Simulation summary

r2SCAN meta-GGA predicts that C1b MnNiSb (under 5 GPa pressure) has a net magnetic moment μ of 1.33 μB/atom. In the lab, MnNiSb (half-Heusler, F-43m) at ambient pressure shows a saturation moment per atom of 1.3 μB (approximate value).
DFT (PBEsol) predicts that strontium nickel germanide (SrNi2Ge2) in I4/mmm (lattice parameters set to CaNi2Ge2 values) has an electronic density of states near the Fermi level (within about 0.2 eV) of 0.643 states/eV per atom.
DFT (PBEsol) predicts that ordered Sn0.5Si0.5C in P3m1 (remark: doubtful: it includes the strain energy of another functional's geometry) has an E_form of 0.41 eV/atom.
DFT (PBEsol) gives vanadium molybdenum selenide (VMoSe2) in P-3m1 (remark: doubtful: it includes the strain energy of another functional's geometry) an E_form of -0.30 eV/atom.